vertical Bi₂Te₂S/MoSi₂N₄ heterostructure of monolayers by r2SCAN+rVV10 with HSE06 band edges (remark: this method failed a lab check: barrier for holes) => VBO (bottom layer − the top layer) -0.418 eV